{"formula": "Ga2SeS", "sg": "Cm", "case": "neutral Ga-on-Se antisite (site 2 of 3), 36-atom cell, from the pure elements", "xc": "rVV10", "defect formation energy [eV]": 2.62}
{"formula": "rhombohedral NaRuBi₂O₆", "sg": "R3", "case": "neutral V_Bi center (site 1 of 2), 30-site supercell, all Δμ = 0 relative to the elemental phases", "xc": "HSE06", "remark": "doubtful: it includes the strain energy of another functional's geometry", "defect formation energy [eV]": 4.80}
{"formula": "defect stannite ZnGa₂Se₄", "case": "neutral Gaᵢ center, 35-site supercell, all Δμ = 0 relative to the elemental phases", "xc": "vdW-DF3-opt2", "remark": "doubtful: it includes the strain energy of another functional's geometry", "defect formation energy [eV]": 2.25}
{"formula": "tetragonal Hf₃Si", "sg": "I4/mmm", "case": "neutral V_Hf center (site 2 of 2), Hf-rich limit, 36-atom supercell", "xc": "PET-OMat-S (machine-learned potential)", "defect formation energy [eV]": 0.67}
{"formula": "tetragonal Ru₂PtGa₃", "sg": "P4/mmm", "case": "neutral Ga_Ru center, 24-site supercell, all Δμ = 0 relative to the elemental phases", "xc": "r2SCAN", "defect formation energy [eV]": 1.36}
{"formula": "tetragonal Ti₄BTe₂", "sg": "I4/m", "case": "neutral V_Te center, 28-site supercell, all Δμ = 0 relative to the elemental phases", "xc": "HSE06", "remark": "doubtful: it includes the strain energy of another functional's geometry", "defect formation energy [eV]": 3.44}
{"formula": "monoclinic Sr₂MgPoO₆", "sg": "C2/m", "case": "neutral V_O center (3-fold site), 30-site supercell, all Δμ = 0 relative to the elemental phases", "xc": "PBEsol", "defect formation energy [eV]": 1.96}
{"formula": "tetragonal BaMg₂PtSi", "sg": "I4mm", "case": "neutral V_Pt center, 25-site supercell, all Δμ = 0 relative to the elemental phases", "xc": "MACE-MPA-0 (machine-learned potential)", "defect formation energy [eV]": 2.39}